Hf3Ge2 (P4/mbm), (301) surface
functional: PBEsol
surface formation energy: 2.16 J/m^2

K₅CuAs₂ (P6₃/mmc, #194), (101̄1) facet
functional: r2SCAN+rVV10
surface formation energy: 0.37 J/m^2

Ti2GeSi (P21/m), (011) surface
functional: r2SCAN
surface formation energy: 1.60 J/m^2

Ge₃Se₄ (C2/m, #12), (101̄) facet
functional: r2SCAN+rVV10
surface formation energy: 0.32 J/m^2

Cs2GeTe3O12 (R-3m), (11-20) surface
functional: r2SCAN
surface formation energy: 1.12 J/m^2

Ag₂SiTe₃ (Imm2, #44), (100) facet
functional: r2SCAN+rVV10
surface formation energy: 0.30 J/m^2

Zr₅Si₃B (P6₃/mcm, #193), (112̄2) facet
functional: r2SCAN
surface formation energy: 1.97 J/m^2

arsenopyrite-type rhodium diantimonide, (001) facet
functional: r2SCAN
surface formation energy: 0.94 J/m^2